Simulation summary

When MnTcF6 (space group Fm-3m) (no spin) is calculated with WC (remark: doubtful: it includes the strain energy of another functional's geometry), the E − E_FM (FM-initialized reference) is 3076 meV per Mn atom.
When MnAuZn6 (space group P4/mmm) (no spin) is calculated with vdW-DF-cx (remark: doubtful: it includes the strain energy of another functional's geometry), the E − E_FM (FM-initialized reference) is 633.0 meV per Mn atom.
We ran LDA on ordered MnPt5As0.5P0.5 (space group I4/mmm) (no spin) (remark: doubtful: it includes the strain energy of another functional's geometry) and found that its E − E_FM (FM-initialized reference) is 1376 meV per Mn atom.
We ran r²SCAN+rVV10 on Nb2MnS4Se2 (space group P3m1) (spins alternating (0001) planes) (remark: doubtful: it includes the strain energy of another functional's geometry) and found that its E − E_FM (FM-initialized reference) is -73.43 meV per Mn atom.
We ran vdW-DF-C09 on Ni2In-type SnMn2 (space group P6_3/mmc) (spins alternating (11-20) planes) (remark: doubtful: it includes the strain energy of another functional's geometry) and found that its E − E_FM (FM-initialized reference) is 28.32 meV per Mn atom.
We ran optB88-vdW+U+SOC on Mn2PbF6 (space group P-31m) (spins alternating (0001) planes) (remark: doubtful: it includes the strain energy of another functional's geometry) and found that its E − E_FM (FM-initialized reference) is -0.47 meV per Mn atom.
We ran MS-B86bl on Mn3Si (space group Pm-3n) (no spin) (remark: doubtful: it includes the strain energy of another functional's geometry) and found that its E − E_FM (FM-initialized reference) is 18.68 meV per Mn atom.
We ran r²SCAN on Pt2Ag6Mn (space group Immm) (spins alternating (001) planes) (remark: doubtful: it includes the strain energy of another functional's geometry) and found that its E − E_FM (FM-initialized reference) is -0.89 meV per Mn atom.
We ran PBEsol on MnLiKO2 (space group C2/m) (no spin) and found that its E − E_FM (FM-initialized reference) is 1114 meV per Mn atom.
We ran AM05 on Pt9MnHf2 (space group P4/mmm) (no spin) (remark: doubtful: it includes the strain energy of another functional's geometry) and found that its E − E_FM (FM-initialized reference) is 1947 meV per Mn atom.
When Mn2Ba3S6 (space group I4/mmm) (no spin) is calculated with PBEsol (remark: doubtful), the E − E_FM (FM-initialized reference) is 1036 meV per Mn atom.
When Hf2Mn2CSi2 (space group I4/mmm) (spins alternating (001) planes) is calculated with LDA (remark: doubtful: it includes the strain energy of another functional's geometry), the E − E_FM (FM-initialized reference) is 1.92 meV per Mn atom.
When MnF3 (space group Pm-3m) (spins alternating (110) planes) is calculated with OFR2 (remark: doubtful: it includes the strain energy of another functional's geometry), the E − E_FM (FM-initialized reference) is 230.8 meV per Mn atom.
When MnNa2F6 (space group P-31m) (spins alternating (0001) planes) is calculated with LDA (remark: doubtful: it includes the strain energy of another functional's geometry), the E − E_FM (FM-initialized reference) is 0.47 meV per Mn atom.
When ordered MnAl0.5Ga0.5Ge (space group Imma) (spins alternating (110) planes) is calculated with r²SCAN (remark: doubtful: it includes the strain energy of another functional's geometry), the E − E_FM (FM-initialized reference) is 63.20 meV per Mn atom.
When NbMnAl (space group P63/mmc) (spins alternating (11-20) planes) is calculated with MS0 (remark: doubtful: it includes the strain energy of another functional's geometry), the E − E_FM (FM-initialized reference) is 148.1 meV per Mn atom.
We ran optB88-vdW on Mn2CaC2 (space group Fddd) (no spin) (remark: doubtful: it includes the strain energy of another functional's geometry) and found that its E − E_FM (FM-initialized reference) is 40.19 meV per Mn atom.
When GaMn2Nb (space group Fm-3m) (spins alternating (110) planes) is calculated with LDA+SOC (remark: doubtful: it includes the strain energy of another functional's geometry), the E − E_FM (FM-initialized reference) is 39.22 meV per Mn atom.
We ran MS2 on SnMnS4 (space group P2/m) (no spin) (remark: doubtful: it includes the strain energy of another functional's geometry) and found that its E − E_FM (FM-initialized reference) is 1799 meV per Mn atom.
We ran N12 on Zn2MnBa2As2O2 (space group I4/mmm) (no spin) (remark: doubtful: it includes the strain energy of another functional's geometry) and found that its E − E_FM (FM-initialized reference) is 999.6 meV per Mn atom.
We ran PBEsol on Pd5MnCd4 (space group P4/mmm) (spins alternating (100) planes) (remark: doubtful) and found that its E − E_FM (FM-initialized reference) is -21.95 meV per Mn atom.
We ran LDA+SOC on MnGe (space group P6/mmm) (no spin) (remark: doubtful: it includes the strain energy of another functional's geometry) and found that its E − E_FM (FM-initialized reference) is 1.71 meV per Mn atom.
We ran r²SCAN on MnNbTa (space group Imma) (no spin) (remark: doubtful: it includes the strain energy of another functional's geometry) and found that its E − E_FM (FM-initialized reference) is 128.9 meV per Mn atom.
When Mn2As2O7 (space group C2/m) (spins alternating (100) planes) is calculated with HSE06 (remark: doubtful: it includes the strain energy of another functional's geometry), the E − E_FM (FM-initialized reference) is -3.31 meV per Mn atom.